Simulation summary

1. the aqueous cleavage of the B-O bond of B(OH)2-OSi(OH)3 (a cluster model of borosilicate glass) by F⁻, 1 further explicit water, etchant at 1 mol/L, associative path: ωB97M-V/SMD//B3LYP-D4 (remark: this method missed its lab check; with so few waters the barrier may be far off) ΔG‡ component at 25 °C from the electronic energy in vacuum 86.9 kJ/mol, continuum solvation contribution to ΔG‡ at 25 °C -6.0 kJ/mol, zero-point correction to the Gibbs free energy barrier at 25 °C -3.3 kJ/mol, thermal enthalpy term in the activation free energy at 25 °C 0.3 kJ/mol, −TΔS contribution to ΔG‡ at 25 °C -1.2 kJ/mol
2. aqueous cleavage of the In-O bond of In(OH)2(H2O)-OZn(OH)(H2O)2 (a cluster model of an oxide of In, Ga, Zn or Sn, such as IGZO or ITO) by HCl, 3 further explicit waters, etchant at 1 mol/L, its parts already together, a path on which the metal first binds the new group: ωB97M-V/SMD//B3LYP-D4 (remark: this method missed its lab check; the metal has fewer neighbors than in many solids, so may react far more easily than its film; the metal may hold too few waters; ωB97M-V's barriers on metals are below measured ones; forms with a further bridge, which can be much lower, were left out) ΔG‡ component at 25 °C from the electronic energy in vacuum 76.1 kJ/mol, continuum solvation contribution to ΔG‡ at 25 °C -43.3 kJ/mol, thermal enthalpy term in the activation free energy at 25 °C -2.3 kJ/mol, −TΔS contribution to ΔG‡ at 25 °C 6.6 kJ/mol